Simulation summary

rock-salt CNb in #225
functional: SCAN
remark: doubtful: it includes the strain energy of another functional's geometry
formation energy: -0.65 eV/atom
observed: formation enthalpy = -33.7 kcal/mol (B1, 298 K)